Calculated properties

At the r²SCAN+rVV10 level, the reaction Hf* + F* + Si(CH3)3(OCH3)(g) → Hf(OCH3)* + SiF(CH3)3(g) at a top Hf atom (originally bonded to 6 F) on (-111) surface of HfF4 (1.78 nm² cell) (remark: not checked against measurements) shows a reaction energy of the ligand uptake step of -0.49 eV.
According to rev-vdW-DF2//r²SCAN+rVV10, the reaction CuCl(PMe3)* + PMe3(g) → CuCl(PMe3)2* at a top Cu atom (originally bonded to 1 O) on bare Cu2O(111) (1.24 nm² cell) (remark: not checked against measurements; a state may be metastable; its electronic state is in doubt) has a reaction energy of the ligand uptake step of -1.17 eV.
According to RPBE//r²SCAN+rVV10, the reaction Li* + F* + CH3SH(g) → Li(SCH3)* + HF(g) at a top Li atom (originally bonded to 5 F) on LiF(100) (1.18 nm² cell) (remark: not checked against measurements) has a reaction energy of the ligand uptake step of 1.77 eV.
According to r²SCAN+rVV10, the reaction Ca(Me2amd)* + F* + H(Me2amd)(g) → Ca(Me2amd)2* + HF(g) (Me2amd = N,N'-dimethylacetamidinate) at a top Ca atom (originally bonded to 7 F) on (111) surface of CaF2 (1.52 nm² cell) (remark: not checked against measurements; a state may be metastable) has a reaction energy of the ligand uptake step of 1.19 eV.
According to ωB97M-V//r²SCAN+rVV10, the reaction Ga(NH2)* + Cl* + NH3(g) → Ga(NH2)2* + HCl(g) at a top Ga atom (originally bonded to 3 N and 2 Cl) on GaN(0001), with three Cl for every four top Ga atoms (1.05 nm² cell) (remark: not checked against measurements; a state may be metastable; the polar slab has an unscreened field) has a reaction energy of the ligand uptake step of 0.68 eV.
According to RPBE//r²SCAN+rVV10, the reaction Zr(NMe2)2* + F* + HNMe2(g) → Zr(NMe2)3* + HF(g) at a top Zr atom (originally bonded to 6 F) on β-ZrF4 (-111) facet (1.80 nm² cell) (remark: not checked against measurements; a state may be metastable) has a reaction energy of the ligand uptake step of 1.51 eV.
At the ωB97M-V//r²SCAN+rVV10 level, the reaction Si(Me2amd)* + H(Me2amd)(g) → Si(Me2amd)2* + H* (on O) (Me2amd = N,N'-dimethylacetamidinate) at a top Si atom (originally bonded to 4 O) on amorphous SiO2 with 1.4 free OH per nm² (1.45 nm² cell) (remark: not checked against measurements; a state may be metastable; another Si also takes a fifth neighbour, which the equation doesn't show; one patch of a glass that a learned potential made; the site is in a strained three-membered ring; the surface is metastable, as it has a lower form) shows a reaction energy of the ligand uptake step of -0.07 eV.
At the rev-vdW-DF2//r²SCAN+rVV10 level, the reaction Ga* + F* + Ga(NMe2)3(g) → Ga(NMe2)* + GaF(NMe2)2(g) at the added Ga atom (originally bonded to 6 F) on GaF3(01-12) with one added GaF3 unit (2.01 nm² cell) (remark: not checked against measurements; a state may be metastable) shows a reaction energy of the ligand uptake step of -1.14 eV.
At the RPBE//r²SCAN+rVV10 level, the reaction PbH* + F* + H2(g) → PbH2* + HF(g) at a top Pb atom (originally bonded to 7 F) on β-PbF2 (111) facet (1.35 nm² cell) (remark: not checked against measurements; a state may be metastable; may include a rearrangement of the surface) shows a reaction energy of the ligand uptake step of 1.17 eV.
At the ωB97M-V//r²SCAN+rVV10 level, the reaction Zr(NMe2)* + F* + Ga(NMe2)3(g) → Zr(NMe2)2* + GaF(NMe2)2(g) at a top Zr atom (originally bonded to 6 F; already out on the surface, 6.4 Å from its lattice site) on fluorinated (-111) surface of monoclinic ZrO2 with 18.0 F atoms per nm² (in a rebuilt form of the surface, 1.33 nm² cell) (remark: not checked against measurements; includes a rearrangement of the surface; the surface has many rebuilt forms, and lower ones may exist; the surface is metastable, as it has a lower form) shows a reaction energy of the ligand uptake step of 0.26 eV.
At the RPBE//r²SCAN+rVV10 level, the reaction Zr* + F* + CH3COOH(g) → Zr(CH3COO)* + HF(g) at the added Zr atom (originally bonded to 6 F) on β-ZrF4(100) bearing one additional ZrF4 unit (1.54 nm² cell) (remark: not checked against measurements) shows a reaction energy of the ligand uptake step of 0.30 eV.
At the rev-vdW-DF2//r²SCAN+rVV10 level, the reaction Ni* + F* + CH3OH(g) → Ni(OCH3)* + HF(g) at a top Ni atom (originally bonded to 5 F) on (110) surface of NiF2 (1.20 nm² cell) (remark: not checked against measurements) shows a reaction energy of the ligand uptake step of -0.23 eV.
At the RPBE//r²SCAN+rVV10 level, the reaction Sc* + F* + HBr(g) → ScBr* + HF(g) at a top Sc atom (originally bonded to 6 F) on sixfold-coordinated site on ScF3(100) (1.62 nm² cell) (remark: not checked against measurements) shows a reaction energy of the ligand uptake step of 0.28 eV.
At the ωB97M-V//r²SCAN+rVV10 level, the reaction Sn* + CO(g) → Sn(CO)* at a top Sn atom (originally bonded to 6 F) on (001) surface of SnF4 (1.65 nm² cell) (remark: not checked against measurements; a state may be metastable) shows a reaction energy of the ligand uptake step of 0.34 eV.
At the HSE06-D3(BJ)//r²SCAN+rVV10 level, the reaction Mn(CH3CN)* + CH3CN(g) → Mn(CH3CN)2* at a top Mn atom (originally bonded to 5 Cl) on (10-14) surface of MnCl2 (1.58 nm² cell) (remark: not checked against measurements; a state may be metastable) shows a reaction energy of the ligand uptake step of -0.55 eV.
At the rev-vdW-DF2//r²SCAN+rVV10 level, the reaction NiBr* + Cl* + HBr(g) → NiBr2* + HCl(g) at the added Ni atom (originally bonded to 4 Cl) on NiCl2(10-14) with one added NiCl2 unit (1.44 nm² cell) (remark: not checked against measurements; its electronic state is in doubt) shows a reaction energy of the ligand uptake step of -0.08 eV.